Calculated properties

| Compound | System | Theory | r(Ir-F) [Å] | r(Ir-Cl) [Å] | Angle Cl-Ir-F [°] |
|---|---|---|---|---|---|
| gaseous IrFCl | name: chlorofluoroiridium | ωB97X-D3(BJ) | 1.876 | 2.169 | 180 |